DFT results

## SnSi7 (space group P-43m)
PET-OMat-S (machine-learned potential) results
atomic volume: 22.0 Å3/atom

## rhombohedral CdSiN<sub>2</sub> (space group #160)
DFT-PBE results
ρ: 5.575 g/cm³
avg. NN distance r<sub>NN</sub>: 1.846 angstrom
lattice constant a: 3.169 angstrom
unit-cell edge length c: 17.32 angstrom
Cd-site bond length averaged over the 4 nearest neighbours: 2.210 angstrom